Calculated properties

When U2Co3Si (P63/mmc, hexagonal) is calculated with DFT-PBEsol, the density of states within about 0.4 eV of the Fermi level is 1.571 states/eV per atom, the spin polarisation near the Fermi level is 2.88 % and the largest spin moment on one atom is 0.103 μB.

We ran DFT (LDA) on CrN (I4/mmm, tetragonal) and found that its density of states within about 0.4 eV of the Fermi level is 0.878 states/eV per atom and its largest spin moment on one atom is 1.767 μB. In experiments on CrN (orthorhombic, Pnma), the ordered moment is 2.4 μB (for Cr).

When Mo3AsP2 (R32) (R32 order with 67% unlike pairs) is calculated with DFT-PBEsol, the density of states within about 0.4 eV of the Fermi level is 0.424 states/eV per atom.

When Mn2Ag2AsS6 (C2/m, monoclinic) (C2/m configuration, 56% heteroatomic pairs) is calculated with DFT-PBEsol, the density of states within about 0.4 eV of the Fermi level is 0.448 states/eV per atom and the spin polarisation near the Fermi level is -39.96 %.

When W6CoPtNi4 (Amm2) is calculated with DFT-HSE06, the density of states within about 0.4 eV of the Fermi level is 0.514 states/eV per atom.

We ran AM05 on CaPdGa (P21/c, monoclinic) and found that its density of states within about 0.4 eV of the Fermi level is 0.406 states/eV per atom.

When Si6C5Sn (P3m1, trigonal) (at 1.5 gigapascals) is calculated with GFN1-xTB (tight binding), the density of states within about 0.4 eV of the Fermi level is 0.273 states/eV per atom.

When Mo3GaC2 (P63/mmc) (on the lattice of Cr3GaC2) is calculated with HISS, the density of states within about 0.4 eV of the Fermi level is 0.496 states/eV per atom.

When Sr3Pd3Ga2Sn (Ima2) is calculated with optB88-vdW, the density of states within about 0.4 eV of the Fermi level is 0.506 states/eV per atom.

We ran DFT (LDA) on TaPt4S7Se3 (P3m1, trigonal) (+6.75% shear, axes [1-100] and [0001]) and found that its density of states within about 0.4 eV of the Fermi level is 0.230 states/eV per atom.

When Nb2CoAl4 (Cm, monoclinic) (ferromagnetic) is calculated with DFT (LDA), the density of states within about 0.4 eV of the Fermi level is 0.647 states/eV per atom, the spin polarisation near the Fermi level is -3.55 % and the largest spin moment on one atom is 0.295 μB.

We ran DFT-r2SCAN on Mo6C5 (C2/m, monoclinic) and found that its density of states within about 0.4 eV of the Fermi level is 0.577 states/eV per atom, its shear modulus (Hill average) is 102.4 GPa, its Young's modulus (Hill average) is 262.4 GPa, its Poisson's ratio (Hill average) is 0.281, its longitudinal speed of sound in a polycrystal is 6.315 km/s and its transverse speed of sound in a polycrystal is 3.484 km/s.